Sc$_2$InB$_2$N$_5$ (R3m), at 1.5 GPa / r²SCAN / atomic volume 11.6 A^3/atom
NbMo$_2$O$_8$ (C2/m) / GGA-PBEsol / atomic volume 16.2 A^3/atom